WMoSi2C4 (space group P3m1, No. 156) (ordered P3m1 structure with 10% unlike-atom pairs) was studied in AM05 (remark: doubtful: it includes the strain energy of another functional's geometry), where its relative energy taking the P3m1 atomic ordering with 20% unlike-species pairs as zero equals 16.02 meV per atom.
AsMn2SbO6 (space group R3m, No. 160) (-3% isotropic strain within the (0001) plane) was studied in PBEsol, where its net magnetization equals 0.80 μ_B/atom.
Within PBE, Cu2AuAg (space group Pmm2) (+1% biaxial strain in the (001) plane) is found to have a mean atomic volume of 15.4 Å³/atom.
Ba2TiSnO6 (space group Fm-3m, No. 225) (-2.4% isotropic strain within the (001) plane) was studied in PBEsol, where its E(ε) − E(0) equals 17.61 meV per atom and its average in-plane stress (tensile positive) equals -9.026 GPa.
Within PBEsol, Ti2AlGaO6 (space group R3, No. 146) (+1.5% isotropic strain within the (0001) plane) is found to have a unit-cell parameter a of 5.099 Å, a cell length c of 13.32 Å, a ρ of 4.790 g/cm3, an average nearest-neighbor distance ⟨dNN⟩ of 1.929 Å, a minimum first-shell coordination distance d_min of O of 1.886 Å and a longest O–neighbour distance in the first coordination sphere of 2.187 Å.
Within PBEsol, LiZnN (space group F-43m) (+1.6% biaxial strain in the (110) plane) is found to have a softest optical mode frequency at q = 0 (negative if unstable) of 307.8 cm⁻¹.
InAlN2 (space group I-42d, No. 122) was studied in PBE+D3 (remark: doubtful: it includes the strain energy of another functional's geometry), where its relative total energy (Cm phase taken as zero) equals -64.42 meV per atom.
NaBaZrBiO6 (space group F-43m, No. 216) was studied in PET-OMat-S (machine-learned potential), where its mean atomic volume equals 15.0 Å³/atom.